{"compound": "SrCoGe2O6", "space_group": "C2/c", "method": "r2SCAN+U shifted to the HSE06 gap", "energy at which direct absorption first reaches 1 per micrometre [eV]": 4.43, "calculated E_onset − Eg [eV]": 0.88, "energy at which direct absorption first reaches 10 per micrometre [eV]": 5.32, "direct absorption coefficient at 589 nm [per μm]": 0.00, "theoretical maximum power conversion efficiency of a 0.5 μm thick solar cell from direct absorption [%]": 0.1}
{"compound": "WNi2Rh", "space_group": "#62", "method": "DFT (r2SCAN)", "E_form [eV/atom]": -0.1}
{"compound": "ThNiPH", "space_group": "P4/nmm", "method": "DFT (r2SCAN)", "absorptive part of the interband relative permittivity at 0.5 eV": 14, "absorptive part of the interband relative permittivity at 0.75 eV": 8.7, "absorptive part of the interband relative permittivity at 1 eV": 12, "absorptive part of the interband relative permittivity at 1.25 eV": 27, "absorptive part of the interband relative permittivity at 1.5 eV": 32, "absorptive part of the interband relative permittivity at 2 eV": 24}
{"compound": "TaNb2Ru5B2", "space_group": "#127", "method": "DFT (r2SCAN)", "plasma energy ħω_p [eV]": 2.71, "rms Fermi velocity ⟨v_F²⟩^(1/2) [×10⁵ m/s]": 4.33, "figure of merit ρ0λ [×10⁻¹⁶ Ω m²]": 32.0, "minimum unscreened plasma frequency [eV]": 1.20, "max. plasma freq. [eV]": 4.37, "resistivity–mean free path product along the best axis [×10⁻¹⁶ Ω m²]": 13.7}
{"compound": "Ti6WFe5", "space_group": "#71", "method": "DFT (r2SCAN)", "net magnetic moment μ [μB per atom]": 0.3}
{"compound": "Hf3Pd4Al", "space_group": "#123", "method": "DFT (r2SCAN)", "net magnetic moment μ [μB per atom]": 0.0}
{"compound": "YHg2", "space_group": "#191", "method": "DFT (r2SCAN)", "unscreened plasma energy of the conduction electrons [eV]": 5.29, "minimum unscreened ħω_p over polarizations [eV]": 4.50, "first (lowest) plasmon energy [eV]": 6.85, "plasmonic quality factor −ε1/ε2 at 633 nm": 0.20, "total solar absorptance of an opaque surface [%]": 41, "luminous transmittance of a 10 nm thick film [%]": 31}
{"compound": "Pm3AuO6", "space_group": "#2", "method": "DFT (r2SCAN)", "me* [m0]": 1.90}
{"compound": "Cs3KAg2H6", "space_group": "#164", "method": "r2SCAN+SOC", "spin splitting of the valence band [meV]": 0.00, "spin-splitting parameter α of the valence band [eV Å]": 0.00, "conduction band spin-splitting energy [meV]": 0.00, "linear spin-splitting coefficient of the conduction band [eV Å]": 0.00}
{"compound": "NbCuAuZn", "space_group": "#99", "method": "DFT (r2SCAN)", "per-atom electron population of the occupied Nb(4d) states": 4.4, "centroid of the occupied Nb 4d PDOS (EF = 0) [eV]": -2.09, "per-atom electron population of the occupied Cu(3d) states": 9.7, "centroid of the occupied Cu 3d PDOS (EF = 0) [eV]": -3.38, "per-atom electron population of the occupied Au(5d) states": 9.7, "centroid of the occupied Au 5d PDOS (EF = 0) [eV]": -5.16}
{"compound": "VWB2", "space_group": "#38", "method": "DFT (r2SCAN)", "E_form [eV/atom]": -0.7}
{"compound": "C3H10CuO8", "space_group": "P-1", "method": "r2SCAN+rVV10", "K0 [GPa]": 29}